With HSE06 hybrid DFT, we obtain for Hf on Al's site next to Zr on Al's site in wurtzite AlN (P63mc) (charge +1, spin 1/2, about C1 symmetry, nucleus: N with 3 Al at 1.87 to 1.89 Å and 1 Zr at 2.10 Å, 2.1 Å from the atom with the most spin) a ¹⁴N isotropic hyperfine coupling constant of 8.57 MHz, a ¹⁴N anisotropic hyperfine constant b (A∥ = a + 2b) of 1.88 MHz, a ¹⁴N nuclear quadrupole coupling constant of -0.99 MHz, an asymmetry parameter η of 0.12, a Voronoi atomic spin population ρ of 0.037 electrons and a s-projected spin magnetization within the atom's PAW sphere of 0.003 electrons.